DFT results

La3Rh4Ge4 [#71], r²SCAN geometry, a < b < c setting | r2SCAN + SOC + Boltzmann transport with a constant mean free path (remark: not checked against measurements) | orbital MR (B ⊥ I, Bλ = 100 T nm, three-axis average) 2.1 % | orbital MR (B ⊥ I, Bλ = 1000 T nm, three-axis average) 62 % | longitudinal orbital MR ratio [ρ(B) − ρ(0)]/ρ(0) at Bℓ = 100 T nm, three-axis mean 0.44 % | longitudinal orbital MR ratio [ρ(B) − ρ(0)]/ρ(0) at Bℓ = 1000 T nm, three-axis mean 9.6 %